DFT results

compound	space group	system	method	remark	result
indium gallium zinc oxide	R3m, #160	vacancy on O's site, ordered model, neutral defect, O site with 1 Ga and 3 Zn nearest neighbors, orientational average	PBEsol (partly with r2SCAN force constants) + T-matrix and Boltzmann transport	the same calculation in r2SCAN missed its lab check; the real, disordered material conducts heat much less well; a lower structure may have been missed; this charge state may not be the stable one	κ_ph (T = 300 K, n_def = 1 × 10¹⁷ cm⁻³) 23.2 W/(m·K); phononic thermal conductivity at 300 K with 1 × 10¹⁸ defects per cubic centimeter 23.1 W/(m·K); lattice heat conductivity for 1 × 10¹⁹ defects per cubic centimeter at 300 K 22.0 W/(m·K); κ_L at 300 K with 1 × 10²⁰ defects/cm³ 17.0 W/(m·K); lattice part of the thermal conductivity at 300 K with 1 × 10²¹ defects per cm³ 9.58 W/(m·K)
SiMe3(OH) adsorbed on TiN(111), with a full layer of NH in the places of the next N	-	undissociated, 1.08 molecules/nm²	vdW-DF2	not checked against measurements; an idealized termination	electronic adsorption energy ΔE_ads, exothermic negative -0.51 eV
aqueous [Ru(H2NSO3)(H2O)5]²⁺ ion	-	octahedral, doublet, ligand bound by 1 amide N; ligand, in any protonation state: sulfamate	B3LYP-D4/C-PCM with no outer waters	-	bond length from Ru to the ligand's amide N 2.120 Å; shortest ruthenium–water bond length 2.018 Å; longest Ru–OH2 bond length 2.115 Å
θ-CuAl2 (-7 -4 5)/(1 -2 1) 90° asymmetric GB	-	-	LAK + Landauer transport	the same calculation in r2SCAN missed its lab check on pure metals' clean boundaries	ASR (area-specific resistance) 0.889 fΩ m²; mean reflection coefficient for electrons arriving from the (-7 -4 5) grain 45.9 %; mean reflection coefficient for electrons arriving from the (1 -2 1) grain 44.9 %; area-normalised Landauer conductance, G/A 0.5110 ×10¹⁵ S/m²
the reaction CCHCHCHC* → CHCHC* + CHC* on Si-terminated Mo3Si(110)	-	-	harmonic transition-state theory on RPBE//rev-vdW-DF2	-	log10 of the forward rate coefficient in s⁻¹ at 200 °C -1.9; log10 of the forward rate coefficient in s⁻¹ at 300 °C 0.6; log10 of the forward rate coefficient in s⁻¹ at 400 °C 2.4; log10 of the site-normalized backward rate constant in s⁻¹ at unit coverages, 300 °C 2.6
solid NiCl2	R-3m	etch reaction NiCl2(s) + SMe2(g) → NiCl2(SMe2)(g)	rev-vdW-DF2//r2SCAN+rVV10	only r2SCAN+rVV10 has a lab check's verdict	overall reaction energy per atom removed 0.96 eV
α-cristobalite SiO2(101) with a single-silanol density of 4.9 nm⁻²	-	band of the skeletal bend at N bonded to two C and Hf (mixed with the skeletal bend at Hf bonded to three N and two O; the lower in wavenumber of 2 such; 2 modes per cell) at the reacting site after the step O-H* + Hf(NEtMe)4 → O-Hf(NEtMe)3* + HNEtMe, 1.6 nm² surface cell	r2SCAN+rVV10	not checked against measurements; the product may have lower forms; less sure, as it couples to atoms that were held	out-of-plane IR intensity per cell 11 km/mol
gas-phase reaction AlMe2(iBu) → AlHMe2 + Me2C=CH2	-	-	ωB97M-V//PBE0-D3(BJ)	not checked against measurements	ΔH_rxn at 298 K 104.4 kJ mol⁻¹; ΔG (298 K, 1 bar) 57 kJ mol⁻¹; ΔG (500 K, 1 bar) 23 kJ mol⁻¹; ΔG (700 K, 1 bar) -11 kJ mol⁻¹
gas-phase dissociation W(CO)4(CNMe) → W(CO)4 + CNMe	-	CNMe: methyl isocyanide	ωB97M-V//ωB97X-D3(BJ)	not checked against measurements	bond dissociation energy at 0 K 2.06 eV
amorphous In2O3 with an O vacancy	-	-	DD-PBE0	a learned potential made the glass; not checked against measurements; some of its traps are shallow in r2SCAN, and may ionise in a larger cell	SD over samples of the (+2/0) charge-transition level between the most stable sites of each charge 0.12 eV
m-ZrO2(-111) hydroxylated with 4.5 bridging OH nm⁻²	-	reaction O-H* + MoO2Cl2 → O-MoO2Cl* + HCl at a full inhibitor layer of (dimethylamino)trimethylsilane (bound by SiMe3(NMe2) + H* → SiC3H9* + C2H7N; 3.0 per nm²), less one molecule per cell,, surface cell area 1.33 nm², p = 10 Pa	transition-state theory on r2SCAN+rVV10	not checked against measurements; from a constrained structure, not a true saddle; the products lie above the transition state; with estimated vibrations	log10(r_net / s⁻¹) per site at 250 °C, competing reactions neglected 4.2; log10(r_net / s⁻¹) per site at 400 °C, competing reactions neglected 4.2; log10(r_net / s⁻¹) per site at 550 °C, competing reactions neglected 4.1
titanium carbide	Fm-3m, #225	Ru diffusion by exchange with a vacancy, substitutional on the C site, paired with V_C	PBEsol on r2SCAN geometries	the same calculation in r2SCAN missed its lab check	E_a for diffusion at constant c_v 1.85 eV
Si0.5Ge0.5(100), with OH on each dimer's Si and H on its Ge, on alternate sides of the row	-	reaction BuSH → SBu* + H* (by S-H scission, opening one of the surface's Si-Ge bonds; BuSH = butanethiol), surface cell area 1.22 nm²	ωB97M-V//r2SCAN+rVV10	not checked against measurements; one random arrangement of the alloy	reaction energy with the products still adsorbed, referenced to the separated reactants -0.91 eV
monoclinic gallium oxide	-	oxygen divacancy, O sites with 3 Ga ligands, mean bond length 1.91 Å, and 3 Ga ligands, mean bond length 1.87 Å, net spin moment 1 μB when the charge is +1 and 0 μB when it is 0, metastable geometry at charge 0	HISS	one charge is never the lowest (negative U); the host also self-traps holes; such values missed their lab check	photon energy of vertical emission on hole capture at charge 0, if radiative 2.27 eV; Franck-Condon photoionization energy for hole release from charge +1 5.31 eV
diamond (carbon)	-	substitutional O impurity	HSE06	-	zero-phonon line (ZPL) for electron capture at q = +1 3.28 eV; d_FC (electron capture, initial charge state +1) 0.86 eV; mean phonon energy ħω for electron capture at q = +1 37 meV; lower bound on the electron–phonon coupling strength (Huang–Rhys S) for electron capture at defect charge +1 23.6; classical electron capture barrier ΔE_b (initial charge +1) 1.69 eV; E_em (radiative e⁻ capture, initial charge +1) 2.42 eV
amorphous Si3N4 film surface with NH2 and NH site densities of 4.3 and 4.3 nm⁻², respectively	-	Mo(CO)6 adsorbed, surface cell area 1.16 nm²	r2SCAN+rVV10	one patch of a glass that a learned potential made; the slab has a lower form	difference in cell dipole moment, after minus before adsorption (positive if its positive end points outward) -0.31 e Å; zero-point energy (ZPE) contribution to the adsorption energy 0.02 eV; harmonic entropy change of adsorption, ΔS_ads(250 °C, 1 bar) -170 J/(mol K)